zinc-blende gallium(III) phosphide, nickel atom occupying a gallium lattice site by DFT (r2SCAN) → Bader charge of the Ni atom in charge state 0 0.45 e, Bader charge of the Ni atom in charge state -1 0.39 e, Bader charge of the Ni atom in charge state -2 0.21 e, Bader charge of the Ni atom in charge state -3 0.03 e
GeAsSe (Pnna), interstitial Ni by r2SCAN+rVV10 (remark: this charge state isn't settled) → Bader charge of the Ni atom in charge state +2 0.67 e
NiCl2(10-14), top Ni atom (originally bonded to 5 Cl) carrying 2 HCOO (the surface has 2 Cl fewer), 1.44 nm² cell by r2SCAN+rVV10 → atoms-in-molecules (AIM) Bader charge of Ni 1.22 e, total ligand charge from Bader analysis -1.34 e, displacement of the Ni atom away from the surface 0.29 angstrom, shortest bond length between the Ni atom and the surface 2.28 angstrom, number of remaining Ni–surface bonds 3
magnesia (Fm-3m), nickel atom occupying a magnesium lattice site by DFT (r2SCAN) → Bader charge of the Ni atom in charge state +2 1.51 e, Bader charge of the Ni atom in charge state +1 1.39 e, Bader charge of the Ni atom in charge state 0 1.21 e, Bader charge of the Ni atom in charge state -1 0.64 e
AlSb (F-43m), Ni on Al's site by r2SCAN+rVV10 → Bader charge of the Ni atom in charge state 0 0.11 e, Bader charge of the Ni atom in charge state -1 0.10 e, Bader charge of the Ni atom in charge state -2 -0.06 e
ordered Ga0.125Al0.875N (Cm), interstitial nickel atom, ordered alloy by DFT (r2SCAN) → Bader charge of the Ni atom in charge state +2 0.74 e, Bader charge of the Ni atom in charge state +1 0.24 e, Bader charge of the Ni atom in charge state 0 -0.19 e, Bader charge of the Ni atom in charge state -1 -0.14 e, Bader charge of the Ni atom in charge state -2 -0.19 e
ordered In0.75Al0.25As (P-43m), interstitial nickel atom, ordered alloy by r2SCAN+rVV10 → Bader charge of the Ni atom in charge state +1 0.09 e, Bader charge of the Ni atom in charge state 0 -0.16 e
monoclinic zirconium dioxide, interstitial nickel atom by DFT (r2SCAN) → Bader charge of the Ni atom in charge state +3 1.25 e, Bader charge of the Ni atom in charge state +2 0.97 e, Bader charge of the Ni atom in charge state +1 0.72 e, Bader charge of the Ni atom in charge state 0 0.33 e
tetragonal BaTiO3 (P4mm), Ni on Ba's site by DFT (r2SCAN) (remark: the perfect host is probably unstable at 0 K) → Bader charge of the Ni atom in charge state +2 1.42 e, Bader charge of the Ni atom in charge state +1 1.33 e, Bader charge of the Ni atom in charge state -1 0.79 e
rutile stannic oxide (P4_2/mnm), nickel atom occupying a tin lattice site by DFT (r2SCAN) → Bader charge of the Ni atom in charge state 0 1.62 e, Bader charge of the Ni atom in charge state -2 1.37 e
BN (F-43m), Ni on B's site by DFT (r2SCAN) → Bader charge of the Ni atom in charge state +2 1.15 e, Bader charge of the Ni atom in charge state +1 1.15 e, Bader charge of the Ni atom in charge state 0 1.15 e, Bader charge of the Ni atom in charge state -1 0.98 e, Bader charge of the Ni atom in charge state -2 0.66 e
sapphire (aluminum oxide), interstitial nickel atom by DFT (r2SCAN) → Bader charge of the Ni atom in charge state +4 1.44 e, Bader charge of the Ni atom in charge state +3 1.30 e, Bader charge of the Ni atom in charge state +2 1.10 e, Bader charge of the Ni atom in charge state +1 0.55 e, Bader charge of the Ni atom in charge state 0 -0.16 e, Bader charge of the Ni atom in charge state -2 -1.39 e
ordered Ge0.25Si0.75 (P-4m2), nickel atom occupying a germanium lattice site, ordered alloy by DFT (r2SCAN) (remark: may be far off, from a poor partition) → Bader charge of the Ni atom in charge state -1 -0.65 e
tungstenite (tungsten disulphide) (P6_3/mmc), nickel atom occupying a tungsten lattice site by r2SCAN+rVV10 → Bader charge of the Ni atom in charge state -1 0.56 e
bixbyite indium(III) oxide (Ia-3), interstitial nickel atom by DFT (r2SCAN) → Bader charge of the Ni atom in charge state +4 1.41 e, Bader charge of the Ni atom in charge state +3 1.26 e, Bader charge of the Ni atom in charge state +2 1.14 e
calcium fluoride (Fm-3m), interstitial nickel atom by DFT (r2SCAN) → Bader charge of the Ni atom in charge state +3 1.69 e, Bader charge of the Ni atom in charge state +2 1.40 e, Bader charge of the Ni atom in charge state +1 0.79 e, Bader charge of the Ni atom in charge state 0 0.16 e, Bader charge of the Ni atom in charge state -2 -0.95 e